First-principles data

crystal & space group & system & functional & remark & result \\
\hline
tetragonal Cu$_2$Bi$_2$O$_2$SSe & #99 & two-dimensional crystal, thickness 1 layer & r²SCAN+rVV10 & doubtful & work function Φ 5.96 eV \\
orthorhombic Si$_2$GeSn & #24 & P at the Si position ($\mathrm{P_{Si}}$) (next to 2 Ge and 2 Si), sublattice concentration 1/16 & LDA & doubtful: it includes the strain energy of another functional's geometry & substitution energy 0.30 eV \\
orthorhombic Ni$_8$Sn$_2$Sb & #71 & - & PET-OMat-S (machine-learned potential) & - & Voigt–Reuss–Hill shear modulus 50.09 GPa; modulus of elasticity (Hill average) 135.2 GPa; Poisson's ratio from the Hill-averaged bulk and shear moduli 0.350; polycrystalline P-wave velocity 4.881 km s⁻¹; transverse elastic wave velocity in the polycrystal 2.346 km s⁻¹; θ$_D$ from elastic constants 327.8 K \\
tetragonal TaRhNiZn & #119 & - & PET-OMat-S (machine-learned potential) & - & lowest q = 0 optical phonon frequency ν$_{opt}$ (minus sign if imaginary) 122.2 cm⁻¹ \\